DFT results

Tc2O3Cl4 in No. 12 by r²SCAN+rVV10 => N_4d(EF) of Tc in states/(eV·Tc atom) 0.28, N_2p(EF) of O in states/(eV·O atom) 0.11, N_3p(EF) of Cl in states/(eV·Cl atom) 0.020
Mg4Zn in I4/m by r²SCAN => N_3d(EF) of Zn in states/(eV·Zn atom) 0.005